Simulation summary

As2 C2 Hf1 Ti3 (11-20) surface (space group P3m1, no. 156), 6.4 Å film / r2SCAN+SOC (remark: doubtful: it includes the strain energy of another functional's geometry) / surface energy σ 2.1 J/m²
Al3 Co1 (0001) surface (space group P63/mmc, no. 194), 7.5 Å film / rVV10 (remark: doubtful: it includes the strain energy of another functional's geometry) / surface energy σ 1.6 J/m²
KUF6 (space group R-3), (11-20) surface, 11.5 Å film / PET-OMat-S (machine-learned potential) / surface energy σ 0.0 J/m²
K1 Rb1 S4 Sb2 (100) surface (space group C2, no. 5), 7.6 Å film / r2SCAN+D3(BJ) / surface energy σ 0.3 J/m²
IrAu8 (space group I4/mmm), (110) surface, 12.2 Å film / r2SCAN+SOC (remark: doubtful: it includes the strain energy of another functional's geometry) / surface energy σ 1.1 J/m²
Br1 Cs2 I3 Sn1 (100) surface (space group Immm, no. 71), 11.5 Å film / HISS (remark: doubtful: it includes the strain energy of another functional's geometry) / surface energy σ 0.1 J/m²
Co2 Sn1 U2 (100) surface (space group P4/mbm, no. 127), 3.6 Å film / optPBE-vdW / surface energy σ 1.7 J/m²
In1 Pt2 Sn3 Sr2 (010) surface (space group Cm, no. 8), 8.9 Å film / DFT-PBEsol / surface energy σ 0.9 J/m²